Q: What does r2SCAN meta-GGA give for the (010) surface of YFe6Ga6 [Immm]?
A: The H adsorption energy (r2SCAN) is -0.89 eV, the N adsorption energy (r2SCAN) is -0.37 eV and the r2SCAN adsorption energy of H relative to that of N is -0.52 eV.

Q: What does r2SCAN meta-GGA give for the (01-18) Zr3TaC2N2 surface [R-3m, No. 166]?
A: The H adsorption energy (r2SCAN) is -0.22 eV, the N adsorption energy (r2SCAN) is -0.35 eV and the r2SCAN adsorption energy of H relative to that of N is 0.13 eV.